Calculated properties

PdNi₃V₂ (space group Pmm2, orthorhombic) by r²SCAN => hydrostatic bulk modulus 219 GPa